DFT-PBE gives Rh1 Ru1 (No. 10) (under biaxial strain of +0.75% in the (010) plane) a maximum first-shell Rh–neighbour separation r<sub>max</sub> of 2.778 Å and an out-of-plane strain ε<sub>⊥</sub> for the (010) orientation of -0.473 %.